Simulation summary

- titanium (Ti) (P6₃/mmc, No. 194), N–vacancy complex, N adjacent to 6 Ti: r2SCAN meta-GGA smallest ħω of the three localized N modes in a rigid host lattice 65 meV, N LVM energy (middle of 3 modes, fixed host) 68 meV, highest vibrational mode energy ħω of N (host atoms fixed) 68 meV
- titanium trialuminide (TiAl₃) (I4/mmm, No. 139), N bound to the Al vacancy, minimum-energy V_Al site, local environment of N: 3 Al, 2 Ti: r2SCAN meta-GGA smallest ħω of the three localized N modes in a rigid host lattice 48 meV, N LVM energy (middle of 3 modes, fixed host) 56 meV, highest vibrational mode energy ħω of N (host atoms fixed) 78 meV
- purple plague (AuAl₂) (Fm3̄m, No. 225), nitrogen interstitial migration, highest-energy TS for 3D migration, N coordination: 2 Al + 1 Au: r2SCAN meta-GGA ħω of N (softer of two modes perpendicular to the path, fixed host) 37 meV, vibrational quantum of N for the higher of two modes orthogonal to the reaction coordinate (rigid host) 88 meV
- Ni3Si (Pm-3m), N trapped at a vacancy of Ni, N next to 5 Ni: r2SCAN meta-GGA smallest ħω of the three localized N modes in a rigid host lattice 57 meV, N LVM energy (middle of 3 modes, fixed host) 94 meV, highest vibrational mode energy ħω of N (host atoms fixed) 94 meV
- scandium trialuminide (Al₃Sc) (Pm3̄m, No. 221), N bound to the Al vacancy, N adjacent to 3 Al and 2 Sc: r2SCAN meta-GGA smallest ħω of the three localized N modes in a rigid host lattice 58 meV, N LVM energy (middle of 3 modes, fixed host) 65 meV, highest vibrational mode energy ħω of N (host atoms fixed) 69 meV
- ruthenium (Ru) (P6₃/mmc, No. 194), nitrogen interstitial (Nᵢ), most favorable position, N 6-fold coordinated by Ru: r2SCAN meta-GGA smallest ħω of the three localized N modes in a rigid host lattice 52 meV, N LVM energy (middle of 3 modes, fixed host) 68 meV, highest vibrational mode energy ħω of N (host atoms fixed) 68 meV
- palladium silicide (Pd₂Si) (P6̄2m, No. 189), nitrogen interstitial migration, at the highest saddle for diffusion along [001], N next to 1 Si and 2 Pd, host Si displaced off the lattice sites: r2SCAN meta-GGA smallest ħω of the three localized N modes in a rigid host lattice 41 meV, N LVM energy (middle of 3 modes, fixed host) 54 meV, highest vibrational mode energy ħω of N (host atoms fixed) 100 meV
- IrAl (Pm-3m), N migration by the interstitial mechanism, at the highest saddle for diffusion in three dimensions, N next to 2 Al and 3 Ir: r2SCAN meta-GGA (remark: the real crystal is probably full of vacancies, unlike this ideal one) ħω of N (softer of two modes perpendicular to the path, fixed host) 74 meV, vibrational quantum of N for the higher of two modes orthogonal to the reaction coordinate (rigid host) 107 meV
- Pt (Fm-3m), N migration by the interstitial mechanism, at the highest saddle for diffusion in three dimensions, N next to 4 Pt: r2SCAN meta-GGA (remark: run without spin, though r2SCAN would give the crystal moments) ħω of N (softer of two modes perpendicular to the path, fixed host) 76 meV, vibrational quantum of N for the higher of two modes orthogonal to the reaction coordinate (rigid host) 94 meV
- rhodium silicide (RhSi) (Pnma, No. 62), nitrogen interstitial migration, highest-energy TS for 3D migration, N coordination: 2 Si + 2 Rh: r2SCAN meta-GGA ħω of N (softer of two modes perpendicular to the path, fixed host) 70 meV, vibrational quantum of N for the higher of two modes orthogonal to the reaction coordinate (rigid host) 83 meV
- tungsten (W) (Im3̄m, No. 229), nitrogen interstitial migration, N in 4-fold W coordination at the rate-determining saddle point for three-dimensional diffusion: r2SCAN meta-GGA ħω of N (softer of two modes perpendicular to the path, fixed host) 87 meV, vibrational quantum of N for the higher of two modes orthogonal to the reaction coordinate (rigid host) 87 meV
- hafnium (Hf) (P6₃/mmc, No. 194), nitrogen interstitial (Nᵢ), most favorable position, N 6-fold coordinated by Hf: r2SCAN meta-GGA smallest ħω of the three localized N modes in a rigid host lattice 62 meV, N LVM energy (middle of 3 modes, fixed host) 62 meV, highest vibrational mode energy ħω of N (host atoms fixed) 62 meV